Simulation summary

When one S atom on free-standing monolayer h-BN with a four-atom hole (one N and its three neighbours) (at the transition state for passing through) is calculated with r²SCAN+rVV10 (remark: bonds of the sheet break open; the top is no saddle, but the path's highest minimum), the distance from the sheet's mid-plane is 0.11 Å, the Bader charge of S is 1.38 e, the magnetic moment in the PAW sphere of S is 0.32 μB, the shortest distance from the guest S to the sheet's N is 1.62 Å, the largest displacement of an atom of the sheet is 0.52 Å and the deformation energy of the sheet is 1.01 eV.

We ran r²SCAN+rVV10 on single Ar atom on free-standing 1H-WSe2 (monolayer), two Se vacancies, one per face, at the shortest possible distance (bound by physisorption) and found that its distance from the sheet's mid-plane is 4.15 Å, its lateral distance from the defect's centre is 0.01 Å, its Bader charge of Ar is -0.02 e, its shortest distance from the guest Ar to the sheet's Se is 4.02 Å, its shortest distance from the guest Ar to the sheet's W is 4.45 Å and its largest displacement of an atom of the sheet is 0.00 Å.

When atomic fluorine (one atom) on free-standing pristine ML 1H-WSe2 (where the atom lands) is calculated with r²SCAN+rVV10, the distance from the sheet's mid-plane is 3.42 Å, the Bader charge of F is -0.59 e, the magnetic moment in the PAW sphere of F is 0.27 μB, the shortest distance from the guest F to the sheet's Se is 2.03 Å, the largest displacement of an atom of the sheet is 0.03 Å and the net spin moment is 1 μB.

We ran r²SCAN+rVV10 on one Ga adatom on free-standing monolayer 1H-MoS2 with three vacant S columns around one ring (activated state for permeation through the membrane) and found that its distance from the sheet's mid-plane is 0.00 Å, its Bader charge of Ga is -0.12 e, its Hirshfeld moment of Ga is 0.02 μB, its net spin moment is 1 μB, its shortest Ga-Mo distance is 2.35 Å and its deformation energy of the sheet is 1.51 eV.

We ran r²SCAN+rVV10 on one Se atom on free-standing graphene with a divacancy whose 4 rim atoms are replaced by O (where it lands) and found that its distance from the sheet's mid-plane is 2.13 Å, its Bader charge of Se is -0.08 e, its magnetic moment in the PAW sphere of Se is 0.00 μB, its shortest distance from the guest Se to the sheet's C is 2.06 Å, its largest displacement of an atom of the sheet is 0.34 Å and its net spin moment is 0.00 μB.

We ran r²SCAN+rVV10 on one Pd adatom on free-standing monolayer 1H-MoS2 with two S vacancies, one per face at the closest possible separation, under 4% biaxial tensile strain (activated state for permeation through the membrane) and found that its distance from the sheet's mid-plane is 0.40 Å, its Bader charge of Pd is -0.63 e, its Hirshfeld moment of Pd is 0.11 μB, its net spin moment is 2 μB, its shortest Pd-Mo distance is 2.36 Å and its deformation energy of the sheet is 1.78 eV.

When one Sc atom on free-standing monolayer 1T-ZrS2 with two S vacancies, one in each face and as close as they can be (at the transition state for passing through) is calculated with r²SCAN+rVV10 (remark: the highest hop lies on one face, not in the crossing), the distance from the sheet's mid-plane is 2.26 Å, the Bader charge of Sc is 1.42 e, the shortest Sc-S distance is 2.38 Å, the shortest Sc-Zr distance is 2.96 Å and the deformation energy of the sheet is 1.78 eV.

We ran r²SCAN+rVV10 on Hf single atom + 2 V_Se2 (adjacent columns) in free-standing 1H-WSe2 monolayer (activated state for permeation through the membrane) and found that its distance from the sheet's mid-plane is 0.01 Å, its Bader charge of Hf is 1.51 e, its Hirshfeld moment of Hf is 0.01 μB, its net spin moment is 0.0 μB, its shortest Hf-Se distance is 2.64 Å and its shortest Hf-W distance is 2.64 Å.

We ran r²SCAN+rVV10 on one Ne atom on free-standing monolayer 1H-MoS2 with a hole of one ring (three Mo and three S columns) (bound by physisorption) and found that its distance from the sheet's mid-plane is 0.04 Å, its lateral distance from the defect's centre is 0.11 Å, its Bader charge of Ne is -0.04 e, its shortest distance from the guest Ne to the sheet's Mo is 3.54 Å, its largest displacement of an atom of the sheet is 0.01 Å and its net spin moment is 0.00 μB.